Crystal; Symmetry; System; Method; Remark; Result; expt.
WMoS4; Pmma; sheet, 3 layers; optB88-vdW; -; EA 4.50 eV; -
tetragonal GaCu₂BSe₄; No. 82; -; PBE+D3(BJ); -; "elastic stiffness constant C13 63.82 GPa; elastic stiffness constant C33 109.0 GPa; elastic stiffness constant C44 40.94 GPa; ν_VRH 0.313; longitudinal wave velocity of the polycrystalline aggregate 4.704 km/s; aggregate shear-wave velocity VS 2.453 km/s"; -
zirconium sulfocarbide MAX phase; -; -; PBE; -; "unit cell dimension a 3.422 Å; lattice parameter c 12.22 Å; theoretical density 6.072 g/cm3; ⟨dNN⟩ 2.417 Å; separation of the closest pair of atoms 2.326 Å"; a = 3.4, c = 12.13 Å (MAX phase), density 6.2 g/cm³
rhombohedral Al₂CS; No. 160; (112̄0) surface plane, 13.8-Å-thick slab; HSE06@PBE; -; theoretical lowest direct bandgap 1.708 eV; -
orthorhombic ordered Hf₀.₂₅Zr₀.₅Ti₀.₂₅O₂; No. 65; N substituting for O (N_O) (next to 1 Hf and 2 Zr), substitution level 1/16; SCAN; -; "net magnetic moment of the simulation cell (spin only) 1 μB; maximum local spin moment 0.538 μB"; -
tetragonal AlCoFe₂; No. 123; (110) surface plane, 3.9-Å-thick slab; EAM (force field); -; E_surf 1.57 J/m2; -
Sc2PBr2Cl; Pmmm; -; PBE; -; theoretical band-gap energy 0.00 eV; -
rhombohedral HfSrO₂F₂; No. 160; -; SevenNet-l3i5 (machine-learned potential); -; V/N 13.6 Å3/atom; -
monoclinic ordered Cd₀.₂₅Mg₀.₅Zn₀.₂₅S₀.₇₅Se₀.₂₅; No. 8; -; r²SCAN; -; "mean separation ⟨d⟩ between zinc and its 4 closest neighbors 2.388 Å; mean separation ⟨d⟩ between magnesium and its 4 closest neighbors 2.474 Å"; -
trigonal ordered CdS₀.₅Se₀.₅; No. 156; (112̄0) surface plane, 6.3-Å-thick slab; LDA; doubtful: it includes the strain energy of another functional's geometry; E_surf 0.46 J/m2; -
tetragonal IrRu; No. 123; (110) surface plane, 5.7-Å-thick slab; PBE; -; "⟨dNN⟩ 2.648 Å; slab thickness d between the centres of the outermost atoms 3.682 Å; separation of the closest pair of atoms 2.642 Å"; -
Al2SeS; P63mc; -; PBEsol+D3(BJ); -; theoretical lowest direct bandgap 2.187 eV; -
tetragonal ordered Hf₀.₅Zr₀.₅O₂; No. 88; (110) surface plane, 5.4-Å-thick slab; RPBE; doubtful: it includes the strain energy of another functional's geometry; E_surf 1.37 J/m2; -
cubic PdCoFe₁₄; No. 221; -; PET-OMat-S (machine-learned potential); -; bulk modulus 152 GPa; -
monoclinic ordered GeS₀.₂Se₀.₄Te₀.₄; No. 8; (010) surface plane, 4.0-Å-thick slab; revTPSS; -; EA 3.98 eV; -
rhombohedral ordered ZnS₀.₅Se₀.₅; No. 160; (112̄0) surface plane, 7.8-Å-thick slab; PBE; -; ionization potential 5.84 eV; -
monoclinic ordered Ge₀.₂Si₀.₈; No. 12; (100) surface plane, 5.6 Å layer with hydrogen surface passivation; PBE; -; ionization potential 5.13 eV; -
La2AuAgAl6; Cmm2; Cd substituting for Al (next to 1 Ag and 4 Al), 1 in 18; PBEsol; -; "unit cell dimension a 6.145 Å; lattice constant b 6.150 Å; lattice parameter c 10.96 Å; mean distance between the dopant and its 5 nearest neighbours 2.722 Å; volumetric strain based on volume per atom 0.924 %"; -
rhombohedral MgGaInO₄; No. 160; (112̄0) surface plane, 8.4-Å-thick slab; r²SCAN; doubtful: it includes the strain energy of another functional's geometry; E_surf 1.37 J/m2; -
tetragonal ZrO₂ (zirconium oxide); No. 137; (100) surface plane, 7.2-Å-thick slab; PBEsol; doubtful: the cells may differ in a second way, such as a distortion that only some of them made, so their differences needn't come from the stated change; E_surf 1.10 J/m2; ZrO2 (tetragonal, P42/nmc): mean surface energy 0.9 J/m² (nanostructure, surface enthalpy, nanocrystalline samples, area from XRD crystallite size, oxide melt solution calorimetry)
β-trisilicon tetranitride; -; C substituting for N (C_N) (site 1 of 2), x_C = 6.25%; PBEsol; -; "unit cell dimension a 7.690 Å; lattice parameter c 2.905 Å; mean distance between the dopant and its 3 nearest neighbours 1.815 Å; volumetric strain based on volume per atom 1.446 %"; -
Ge2Bi2Se5; P-3m1; sheet, 2 layers; r²SCAN+rVV10; -; cleavage energy 0.29 J/m2; -
tetragonal ordered Mo₀.₅W₀.₅O₃; No. 99; -; PBEsol; doubtful: the gap is so narrow that the bands may be crossed or inverted; theoretical band-gap energy 0.02 eV; -
In5P2AsSb2; R3m; (11-20) surface, 4.4 Å film; r²SCAN; -; "⟨dNN⟩ 2.587 Å; slab thickness d between the centres of the outermost atoms 3.194 Å; separation of the closest pair of atoms 2.489 Å"; -